First-principles data

ordered Cd0.6Hg0.4Se(100) slab (I-4m2), 8.7 Å thick film by Stillinger-Weber (force field) => γ_surf 0.7 J/m2
HgZnSeTe (R3m), (11-20) surface, 8.8 Å film by DFT (PBE) => γ_surf 0.1 J/m2
RuIr(110) slab (P4/mmm), 3.8 Å thick film by DFT (LDA) (remark: doubtful: it includes the strain energy of another functional's geometry) => γ_surf 3.8 J/m2
Ba2TiO4 (I4/mmm), (001) surface, 13.5 Å film by rigid-ion Morse (force field) => γ_surf 0.6 J/m2